At the DFT-r2SCAN level, an O atom (bonded to 1 Ga and 2 Zn; 2.02 Å from the defect) at interstitial H (charge +1; as a hydroxyl; nearest metals Zn at 2.6 Å, Ga at 2.7 Å, In at 2.7 Å, Zn at 2.7 Å and Zn at 2.8 Å) in a-InGaZnO4 (cooling rate 270 K/ps) (remark: such values missed their lab check; a learned potential made the glass) shows a nuclear quadrupole coupling constant C_Q of ¹⁷O of 4.58 MHz and an EFG tensor asymmetry of 0.69.